Hf2Ge [I4/mcm, No. 140] (under biaxial strain of -2% in the (001) plane) was studied in PBEsol, where its lowest zone-center optical phonon frequency (negative if imaginary) equals 95.72 cm-1. Ca6ZrSe2S6 [Fm-3m] was studied in HSE06, where its lowest zone-center optical phonon frequency (negative if imaginary) equals 97.00 cm-1.